Simulation summary

At the r2SCAN meta-GGA level, vacancy-mediated In diffusion in nickel disilicide (NiSi2) (Fm-3m, no. 225) (Si-site substitutional–vacancy pair, vacancy also on the Si site) (remark: not checked against measurements) shows a solute–vacancy binding enthalpy at 0 K (positive when the pair is bound) of 0.18 eV.

According to HSE06 on r2SCAN geometries, an In atom (bonded to 4 O and 1 H; to 5 O without the defect; 1.94 Å from the defect) at an O vacancy holding one H (charge +1; as H on metal; the missing O was bonded to 3 In; nearest metals In at 1.9 Å, In at 2.0 Å, In at 2.1 Å, Zn at 3.5 Å and In at 3.5 Å) in amorphous oxide of In and Zn in the atomic ratio 5:1 (remark: such values missed their lab check, which had only other elements; a learned potential made the glass) has a ¹¹⁵In quadrupolar coupling constant C_Q of -182 MHz.

According to HSE06 on r2SCAN geometries, GaSb (F-43m) with 6.25% of the Ga atoms replaced by Sn (1.1×10²¹ cm⁻³) (regular array of uncharged dopant atoms, r2SCAN+rVV10-optimized cell of the undoped host, spin-orbit effects omitted) (remark: this method missed its lab check) has a calculated shift in bandgap energy from the undoped to the doped crystal (host-like band edges) of -0.048 eV.

At the transition-state theory on PBEsol level, an isolated Pd adatom at the A step of stepped Ru(0001) (square microfacet) (remark: the same calculation in r2SCAN+rVV10 missed its lab check on barriers) shows a hopping rate per path for step descent at 25 °C of 1.8 s⁻¹, a hopping rate per path for step descent at 100 °C of 480 s⁻¹, a hopping rate per path for step descent at 250 °C of 280000 s⁻¹ and a hopping rate per path for step descent at 400 °C of 9.4e+06 s⁻¹.

According to HSE06+D3(BJ), W replacing Hf near the interface of amorphous HfO2 on a single WS2 layer (2.2 Å into the amorphous HfO2 from interface 1, at a site bonded to 7 O, Fermi level at the VBM of monolayer WS2, against bcc W and hcp Hf) (remark: one site in one model; the defect moves or rebonds away from this site; a hybrid's energy for a metal is a doubtful reference; not checked against measurements) has a defect formation energy in charge state 0 of 6.40 eV, a defect formation energy in charge state -1 of 8.36 eV and a defect formation energy in charge state -2 of 11.22 eV.

At the HISS level, Se replacing O (Se(O)) in cubic diindium trioxide (total magnetic moment 0 μB for q = +2 and 1 μB for q = +1) (remark: one charge is never the lowest (negative U); such values missed their lab check) shows a ΔE_rel at q = +2, initial geometry q = +1 of 2.15 eV, a SHR in charge state +2, from the geometry of charge state +1 of 55, an effective mode energy in charge state +2, one-dimensional +2/+1 configuration coordinate of 37 meV and an effective mode energy in charge state +1, one-dimensional +2/+1 configuration coordinate of 23 meV.

At the HSE06 hybrid DFT level, the F-F pair (F(O)–F(O)) in alpha-quartz germanium(IV) oxide (P3121, no. 152) (lowest-energy configuration for each charge state) (remark: the pair may not be bound; its two charges lie on unlike sites or axes; not checked against measurements) shows a (0/-2) charge transition level above the VBM at -1.5% hydrostatic volume change of 5.392 eV, a (0/-2) charge transition level above the VBM at +1.5% hydrostatic volume change of 5.405 eV, an ε(0/-2) − E_VBM at -2% biaxial (001) strain of 5.398 eV, an ε(0/-2) − E_VBM at +2% biaxial (001) strain of 5.381 eV, a Fermi level above EV at which the stable charge state changes between 0 and -2, for the lowest-energy defect orientation at -1% strain under uniaxial stress along [100] of 5.410 eV and a Fermi level above EV at which the stable charge state changes between 0 and -2, for the lowest-energy defect orientation at +1% strain under uniaxial stress along [100] of 5.397 eV.

According to r2SCAN+rVV10, a surface O atom (bonded to H, and to Si of the adsorbate; donating an H bond to O; 1.5 Å above the adsorbate-free surface's top heavy atom) beside reacted SiH2 (turned into H3OSi (with OH from the slab, on Si)) on Si(100)-(2×1), with one OH and one H on each dimer, and every OH on the same side of the row (coverage 0.85 per nm²) (remark: the surface is metastable, as it has a lower form; other products may be lower) has an interatomic distance between bonded O and H atoms of 0.97 angstrom, an O–Si(ads) bond length of 1.63 angstrom and a r(H···O) as hydrogen-bond donor of 1.85 angstrom.